Calculated properties

| compound | symmetry | system | method | lowest Γ-point phonon frequency excluding acoustic modes (imaginary reported as negative) [cm^-1] |
|---|---|---|---|---|
| Li$_{2}$CuAs | Fm$\bar{3}$m | on the lattice of Li2NaAs | SevenNet-0 (machine-learned potential) | -72.71 |